Computed values

GeH3Cl (Cmc21), (001) plane strained biaxially by +1%
functional: HSE06+D3
electron effective mass: 0.58 m_0

SbCl5 (P63/mmc), at a pressure of 0.5 GPa
functional: rev-vdW-DF2
electron effective mass: 0.36 m_0

K2LiGaF6 (Fm-3m), at a pressure of 2.5 GPa
functional: HSE
electron effective mass: 0.64 m_0

CBr2Te4 (Pna21)
functional: LDA
electron effective mass: 0.41 m_0